{"compound": "marcasite iron disulfide", "system": "uniaxially strained by +3% along [001], zero transverse strain", "method": "DFT-LDA", "energy relative to the unstrained cell [meV/atom]": 12.52, "uniaxial stress, positive in tension [GPa]": 10.11}
{"compound": "sodium bifluoride", "space_group": "R-3m", "system": "P = 2 GPa", "method": "GW (G₀W₀@PBEsol)", "calculated smallest direct gap [eV]": 11.81}